{"formula": "triclinic CuPbF6", "sg": "P-1, No. 2", "xc": "r2SCAN+U", "density [g/cm³]": 5.84, "energy above competing phases [meV/atom]": -15}
{"formula": "tetragonal AgLaOTe", "sg": "P4/nmm, No. 129", "xc": "DFT (r2SCAN)", "density [g/cm³]": 7.24, "energy above competing phases [meV/atom]": -9, "cohesive energy [eV/atom]": 5.09}
{"formula": "tetragonal Ga2ZnGeN4", "sg": "I-42m, No. 121", "xc": "DFT (r2SCAN)", "density [g/cm³]": 6.10, "energy above competing phases [meV/atom]": 6, "cohesive energy [eV/atom]": 4.26}
{"formula": "cubic Ga3Zr3C", "sg": "Fd-3m, No. 227", "xc": "DFT (r2SCAN)", "density [g/cm³]": 7.02, "energy above competing phases [meV/atom]": 131, "cohesive energy [eV/atom]": 5.39, "states at Fermi level [per eV per atom]": 0.50}
{"formula": "Heusler SnHfNi2", "xc": "DFT-PBEsol", "density [g/cm³]": 11.56, "energy above competing phases [meV/atom]": 45, "states at Fermi level [per eV per atom]": 0.50, "expt.": "density 11.35 g/cm³ (AlCu2Mn type, powder, X-ray density)"}
{"formula": "monoclinic ordered BeGeAs0.5P1.5", "sg": "C2, No. 5", "xc": "DFT (r2SCAN)", "density [g/cm³]": 3.81, "energy above competing phases [meV/atom]": 4, "cohesive energy [eV/atom]": 3.86}
{"formula": "rhombohedral CaPtF6 (calcium hexafluoroplatinate)", "sg": "R-3, No. 148", "xc": "DFT (r2SCAN)", "density [g/cm³]": 4.95, "energy above competing phases [meV/atom]": -96, "cohesive energy [eV/atom]": 4.22, "expt.": "density 4.86 g/cm³ (LiSbF6 type, powder)"}
{"formula": "Na2HgO2", "sg": "I4/mmm", "xc": "DFT (r2SCAN)", "density [g/cm³]": 6.06, "energy above competing phases [meV/atom]": -143, "cohesive energy [eV/atom]": 2.87}
{"formula": "tetragonal HfCaLi2F8", "sg": "I-4, No. 82", "xc": "r2SCAN+rVV10", "density [g/cm³]": 4.76, "energy above competing phases [meV/atom]": -10, "cohesive energy [eV/atom]": 5.50}
{"formula": "orthorhombic SnMnCaO4", "sg": "Pmc21, No. 26", "xc": "r2SCAN+U", "density [g/cm³]": 5.38, "energy above competing phases [meV/atom]": 18}
{"formula": "BiSnTe3", "sg": "R3m", "xc": "r2SCAN+rVV10", "density [g/cm³]": 7.11, "energy above competing phases [meV/atom]": 24, "cohesive energy [eV/atom]": 2.93, "states at Fermi level [per eV per atom]": 0.53}
{"formula": "trigonal Cu2BaGeS4", "sg": "P3121, No. 152", "xc": "DFT (r2SCAN)", "density [g/cm³]": 4.47, "energy above competing phases [meV/atom]": -3, "cohesive energy [eV/atom]": 4.16, "expt.": "Cu2BaGeS4 (trigonal): density 4.32 g/cm³ (experimental density)"}
{"formula": "monoclinic Ti2LiO4", "sg": "C2/m, No. 12", "xc": "DFT (r2SCAN)", "density [g/cm³]": 3.73, "energy above competing phases [meV/atom]": 46, "cohesive energy [eV/atom]": 6.24}
{"formula": "monoclinic AsS2", "sg": "P21, No. 4", "xc": "r2SCAN+rVV10", "density [g/cm³]": 3.39, "energy above competing phases [meV/atom]": 18, "cohesive energy [eV/atom]": 3.20}
{"formula": "hexagonal Y2CTe", "sg": "P63/mmc, No. 194", "xc": "r2SCAN+rVV10", "density [g/cm³]": 5.91, "energy above competing phases [meV/atom]": -40, "cohesive energy [eV/atom]": 5.83, "states at Fermi level [per eV per atom]": 0.09}
{"formula": "rocksalt aluminum nitride", "xc": "DFT (r2SCAN)", "density [g/cm³]": 4.14, "energy above competing phases [meV/atom]": 169, "cohesive energy [eV/atom]": 5.65, "expt.": "AlN (P63mc): cohesive energy 5.77 eV per atom (atomization energy per formula unit); AlN (wurtzite, P63mc): density 3230 kg/m³ (300 K)"}